Computed values

With r2SCAN+rVV10, we obtain for the etch step *OH + *OH → *O + H2O(g) (H2O forming from OH and a neighbouring OH; once the site has reacted with 2 HBr) on uncovered MgO (100) crystal face (1.41 nm² surface cell) (remark: the initial surface may have a lower form) a highest occupied orbital energy of the initial slab on the absolute vacuum scale of -6.78 eV and a LUMO level of the slab before the etch step (E_vac = 0) of -3.00 eV.